DFT results

Crystal & Symmetry & Case & Theory & E_vac − E_VBM [eV] \\
\hline
monoclinic Al₄SiO₈ (010) surface & C2/m, #12 & outermost layer Al₄SiO₈, subsurface Al₄SiO₈, from the bulk band edges & HSE & 7.46 \\
rhombohedral SrGe₇P₁₂ (112̄0) surface & R3̄, #148 & outermost layer Ge, subsurface P, from the bulk band edges & HSE & 5.06 \\
monoclinic ordered AgInTe₀.₅S₁.₅ (201̄) surface & C2, #5 & outermost layer S, subsurface In, from the bulk band edges & r2SCAN+rVV10 & 5.72 \\
rhombohedral CaZnC₂O₆ (0001) surface & R3̄, #148 & outermost layer half a layer of Zn, subsurface CO₃, from the bulk band edges & r²SCAN & 6.59 \\
monoclinic CdCu₂SiTeS₃ (110) surface & Cm, #8 & outermost layer half a layer of Cd, subsurface Te, from the bulk band edges & r²SCAN & 4.59 \\
cubic SnZr₃O₈ (111) surface & P4̄3m, #215 & outermost layer 3 O, subsurface O, from the bulk band edges & HSE & 7.97 \\
tetragonal K₂NaN₃H₆ (100) surface & P4₂/m, #84 & outermost layer half a layer of K, subsurface Na, from the bulk band edges & HSE & 3.89 \\
orthorhombic VCa₃N₃ (110) surface & Cmcm, #63 & outermost layer Ca, subsurface N and Ca, from the bulk band edges & r²SCAN & 2.24 \\
cubic RuTaAs (111) surface & F4̄3m, #216 & outermost layer Ta, subsurface Ru, from the bulk band edges & HSE & 4.28 \\
monoclinic RhSi₃P₃ (100) surface & P2₁, #4 & outermost layer half a layer of Si, subsurface Si₂P, from the bulk band edges & r²SCAN & 5.60 \\
monoclinic NiMg₄O₅ (312̄) surface & C2/m, #12 & outermost layer NiMg4O5, subsurface NiMg4O5, from the bulk band edges & r2SCAN+U & 4.94 \\
orthorhombic AlMnYO₅ (100) surface & Pbam, #55 & outermost layer 2 O, subsurface Y, from the bulk band edges & r2SCAN+U & 6.27 \\
dehydroxylated pyrophyllite (Al2Si4O11) & P-1 & (001) surface, ending in 2 O over O, from the bulk band edges & r2SCAN+rVV10 & 7.26 \\
tetragonal Ba₄As₂Te (001) surface & I4₁/amd, #141 & outermost layer half a layer of Te, subsurface 2 Ba, from the bulk band edges & HSE & 3.30 \\
trigonal CaBa₂Te₃ (101̄1) surface & P3̄m1, #164 & outermost layer half a layer of Te, subsurface Ba, Te and Ca, from the bulk band edges & r2SCAN+rVV10 & 4.82 \\
hexagonal Bi₃TeO₉B (112̄0) surface & P6₃, #173 & outermost layer Bi, subsurface Bi and 2 O, from the bulk band edges & r²SCAN & 6.31 \\
Sr2CoNbO6 & Fm-3m & (100) surface, ending in Sr2O2 over CoNbO4, from the bulk band edges & r2SCAN+U & 4.05 \\
tetragonal SnGa₂Te (110) surface & I4̄2d, #122 & outermost layer half a layer of SnGa2Te, subsurface SnGa2Te and SnGa2Te, from the bulk band edges & r2SCAN+rVV10 & 4.68 \\
monoclinic RuK₂Cl₆ (001) surface & C2/m, #12 & outermost layer KCl₂, subsurface Cl, from the bulk band edges & r2SCAN+rVV10 & 5.90 \\
triclinic MnRbO₂ (110) surface & P1̄, #2 & outermost layer Rb, subsurface Rb and Rb, from the bulk band edges & r2SCAN+U & 2.43 \\
double perovskite WMgCa₂O₆ (001) surface & - & outermost layer Ca₂O₂, subsurface 2 O, from the bulk band edges & r²SCAN & 5.37 \\
monoclinic Sc₂Si₉B₃₆C (201̄) surface & Cm, #8 & outermost layer half a layer of Sc, subsurface Si, from the bulk band edges & r²SCAN & 5.12 \\
Sr2AlMoO6 & I4/mmm & (110) surface, ending in half a plane of Sr2O2 over AlMoO4 and Sr2O2, from the bulk band edges & HSE & 2.58 \\
orthorhombic CrNaF₆ (001) surface & Pnma, #62 & outermost layer F, subsurface 2 F and Cr, from the bulk band edges & r2SCAN+U & 9.24 \\